Computed values

ωB97X-D3(BJ) gives the gas-phase insertion pathway from Ti(CH3)Cl3 + SiCl2 to Ti(SiCl3)(CH3)Cl2 a Ti-Cl distance (reacting bond in the first reactant) of 2.17 Å, a Ti-Cl Mayer bond order (reacting bond in the first reactant) of 1.15 and a Hirshfeld charge on the Ti in the first reactant of 0.45 e.
ωB97X-D3(BJ) predicts that the reactant complex of the gas-phase abstraction Ti(CH3)Cl3 + SiCl3 → Ti(CH3)Cl2 + SiCl4 (doublet) has a Ti-Cl distance (bond that the reaction breaks) of 2.18 Å, a Ti-Cl Mayer bond order (bond that the reaction breaks) of 1.14, a Si-Cl distance (bond that the reaction forms) of 3.46 Å and a Si-Cl Mayer bond order (bond that the reaction forms) of 0.00.
ωB97X-D3(BJ) gives the gas-phase ligand exchange Ti(CH3)2CpCl + Al(CH3)3 → Ti(CH3)3Cp + Al(CH3)2Cl a Ti-Cl distance (reacting bond in the first reactant) of 2.23 Å, a Ti-Cl Mayer bond order (reacting bond in the first reactant) of 1.08, a Hirshfeld charge on the Ti in the first reactant of 0.40 e, a Al-C distance (reacting bond in the second reactant) of 1.96 Å, a Al-C Mayer bond order (reacting bond in the second reactant) of 1.05 and a Hirshfeld charge on the Al in the second reactant of 0.59 e.
ωB97X-D3(BJ) predicts that the reactant complex of the gas-phase protolysis TiCp(OH)Cl2 + H2O → TiCp(OH)2Cl + HCl (singlet) has a Ti-Cl distance (bond that the reaction breaks) of 2.25 Å, a Ti-Cl Mayer bond order (bond that the reaction breaks) of 1.02, a H-O distance (bond that the reaction breaks) of 0.97 Å, a H-O Mayer bond order (bond that the reaction breaks) of 0.97, a Ti-O distance (bond that the reaction forms) of 3.41 Å and a Ti-O Mayer bond order (bond that the reaction forms) of 0.08.